Within hybrid DFT (HSE06), a near-interface H-decorated O_C defect in the polar-face SiO2/4H-SiC stack (at a depth of 4.2 Å in 4H-SiC, measured from interface 1 between its Si face (0001) and SiO2) (remark: one site in one model; shallow levels aren't counted) is found to have a stable charge with the Fermi level at the VBM of 4H-SiC of 3 e and a stable charge with the Fermi level at the CBM of 4H-SiC of -1 e.